1. MgScRhPt [F-43m, no. 216]: r²SCAN a-axis lattice constant 6.354 Å, mass density 9.509 g/cm³, average nearest-neighbor distance 2.751 Å
2. LuScNb<sub>2</sub>Si<sub>2</sub> [Ima2, no. 46]: r²SCAN a-axis lattice constant 7.532 Å, unit-cell parameter b 8.173 Å, length of lattice vector c 14.89 Å, mass density 6.695 g/cm³, average nearest-neighbor distance 2.763 Å
3. Ge<sub>4</sub>SiC<sub>3</sub> [Pmm2, no. 25], at 4 GPa: r2SCAN+rVV10 a-axis lattice constant 3.352 Å, unit-cell parameter b 6.312 Å, length of lattice vector c 5.919 Å, mass density 4.703 g/cm³, average nearest-neighbor distance 1.902 Å, minimum first-shell distance around Si 1.918 Å
4. Pd<sub>3</sub>ZnO<sub>6</sub> [Cmmm, no. 65]: HSE06 a-axis lattice constant 7.094 Å, unit-cell parameter b 9.885 Å, length of lattice vector c 3.089 Å, mass density 7.368 g/cm³, average nearest-neighbor distance 1.988 Å, minimum first-shell distance around O 1.944 Å
5. atokite (Pd<sub>3</sub>Sn), -3% biaxial strain in the (111) plane: r²SCAN a-axis lattice constant 3.965 Å, mass density 11.69 g/cm³, average nearest-neighbor distance 2.749 Å, minimum first-shell distance around Sn 2.749 Å, distance from tin to the furthest atom in its first coordination sphere 2.858 Å, relative change in the (111) interplanar spacing 2.706 % [experimental value: unstrained Pd3Sn (Pm-3m): a = 3.968 Å (297 K, X-ray diffraction)]
6. ZnHg<sub>3</sub>P<sub>8</sub> [C2/m, no. 12], +1.5% biaxial strain in the (100) plane: r2SCAN+D3(BJ) (remark: doubtful: a label or description may not fit the structure that was computed) a-axis lattice constant 9.456 Å, length of lattice vector c 7.918 Å, mass density 6.221 g/cm³, relative change in the (100) interplanar spacing -0.886 %
7. MnAl2Ge [Cmcm]: PBEsol a-axis lattice constant 3.823 Å, unit-cell parameter b 7.662 Å, length of lattice vector c 7.881 Å, mass density 5.223 g/cm³, average nearest-neighbor distance 2.479 Å, minimum first-shell distance around Al 2.568 Å
8. Ba<sub>2</sub>PdNiSb<sub>2</sub> [P-6m2, no. 187]: PBEsol a-axis lattice constant 4.466 Å, length of lattice vector c 9.771 Å, mass density 6.723 g/cm³, average nearest-neighbor distance 2.898 Å